crystal; system; functional; remark; highest occupied level relative to that of the polar Pca2_1 film, aligned at the anions [eV]; CBM position referenced to the CBM of the polar Pca21 film, using anion alignment [eV]
antipolar orthorhombic Pbca Hf0.5Zr0.5O2 with a beryllium cation fraction of 3.12% and a compensating oxygen-vacancy concentration of 1.56% of O sites; epitaxially strained to the (001) plane of the polar phase at +2% biaxial strain, in its own lowest-energy orientation, single Zr16Hf15BeO63 SQS; HSE06 on r2SCAN+rVV10 geometries; not checked against measurements; -0.11; 0.03
polar orthorhombic (Pca21) HfO2 with Sr on 6.25% of the cation sites and compensating vacancies on 3.12% of the O sites; clamped to the polar phase's (001) plane at 0% biaxial strain, in its own lowest orientation, one quasi-random Hf30Sr2O62 cell; HSE06 on r2SCAN+rVV10 geometries; not checked against measurements; 0.00; 0.00
N-doped antipolar Pbca Hf0.5Zr0.5O2 (3.12% of anion sites) with charge-compensating vacancies on 1.56% of the O sites; epitaxially strained to the (111) plane of the polar phase at 0% biaxial strain, in its own lowest-energy orientation, single Hf16Zr16O61N2 SQS; HSE06 on r2SCAN+rVV10 geometries; not checked against measurements; 0.03; 0.03
polar orthorhombic (Pca21) HfO2 with Gd on 12.5% of the cation sites and compensating vacancies on 3.12% of the O sites; clamped to the polar phase's (111) plane at 0% biaxial strain, in its own lowest orientation, one quasi-random Hf28Gd4O62 cell; HSE06 on r2SCAN+rVV10 geometries; "not checked against measurements; 4f levels left out"; 0.00; 0.00
O-deficient, Sr-doped monoclinic Hf0.5Zr0.5O2 (P21/c), 3.12% of cation sites holding Sr and 1.56% of O sites empty for charge neutrality; epitaxially strained to the (111) plane of the polar phase at 0% biaxial strain, in its own lowest-energy orientation, single Zr16Hf15SrO63 SQS; HSE06 on r2SCAN+rVV10 geometries; "not checked against measurements; the monoclinic phase is strongly distorted"; -0.06; 0.12
antipolar orthorhombic (Pbca) HfO2 doped with 6.25 cat.% Sn; epitaxially strained to the (111) plane of the polar phase at -2% biaxial strain, in its own lowest-energy orientation, single Hf30Sn2O64 SQS; HSE06 on r2SCAN+rVV10 geometries; not checked against measurements; -0.13; -0.06
P42/nmc tetragonal modification of Hf0.5Zr0.5O2; epitaxially strained to the (101) plane of the polar phase at +2% biaxial strain, in its own lowest-energy orientation, single Hf16Zr16O64 SQS; HSE06 on r2SCAN+rVV10 geometries; "not checked against measurements; the tetragonal cell is distorted, and is tetragonal only on average"; -0.21; 0.12
O-deficient, La-doped monoclinic ZrO2 (P21/c), 12.5% of cation sites holding La and 3.12% of O sites empty for charge neutrality; epitaxially strained to the (001) plane of the polar phase at 0% biaxial strain, in its own lowest-energy orientation, single Zr28La4O62 SQS; HSE06 on r2SCAN+rVV10 geometries; "not checked against measurements; the polar phase is strongly distorted"; -0.11; -0.14
tetragonal Hf0.5Zr0.5O2 in P42/nmc with non-compensating O vacancies at 1.56% of the O sites; epitaxially strained to the (111) plane of the polar phase at 0% biaxial strain, in its own lowest-energy orientation, single Hf16Zr16O63 SQS; HSE06 on r2SCAN+rVV10 geometries; not checked against measurements; 0.21; 0.08
antipolar orthorhombic (Pbca) Hf0.5Zr0.5O2 with La on 6.25% of the cation sites and Ta on 6.25% of the cation sites; clamped to the polar phase's (001) plane at -2% biaxial strain, in its own lowest orientation, one quasi-random Hf14Zr14La2Ta2O64 cell; HSE06 on r2SCAN+rVV10 geometries; not checked against measurements; -0.07; -0.19
ZrO2:La,Ta (6.25 and 6.25 cat%, respectively) in the monoclinic P21/c phase; epitaxially strained to the (001) plane of the polar phase at +2% biaxial strain, in its own lowest-energy orientation, single Zr28La2Ta2O64 SQS; HSE06 on r2SCAN+rVV10 geometries; not checked against measurements; 0.02; -0.08
polar orthorhombic (Pca21) HfO2 with Er on 6.25% of the cation sites and compensating vacancies on 1.56% of the O sites; epitaxially strained to the (111) plane of the polar phase at +2% biaxial strain, in its own lowest-energy orientation, single Hf30Er2O63 SQS; HSE06 on r2SCAN+rVV10 geometries; "not checked against measurements; 4f levels left out"; 0.00; 0.00